First-principles data

1. SrN2 in I4/mmm: BEEF-vdW volume 15.7 Å³/atom
2. hexagonal Co<sub>2</sub>ILu<sub>2</sub> in P-6m2: r2SCAN meta-GGA volume 22.4 Å³/atom
3. SmSc(BO3)2 in #148: r2SCAN meta-GGA volume 11.3 Å³/atom
4. tetragonal LiO<sub>2</sub>RbZn in I-4m2: r2SCAN meta-GGA volume 14.0 Å³/atom
5. PtBeSi in Pnma: r2SCAN meta-GGA volume 13.2 Å³/atom
6. Sr2HfCo4Si4 in I4/mmm: r2SCAN meta-GGA volume 18.1 Å³/atom
7. orthorhombic B<sub>2</sub>W<sub>7</sub> in Cmmm: r2SCAN meta-GGA volume 13.5 Å³/atom
8. hexagonal CdK<sub>6</sub>O<sub>4</sub> in P6<sub>3</sub>mc: r2SCAN meta-GGA volume 19.5 Å³/atom